Calculated properties

We ran r2SCAN+rVV10 on the reaction Si-H* + SiH(NMe2)3 → Si-SiH(NMe2)2* + HNMe2 (ligand exchange on a hydrogen-ended surface) on Si(111), with one H on each top Si atom (1.15 nm² cell) and found that its length of the new Si-Si bond in the product is 2.36 Å.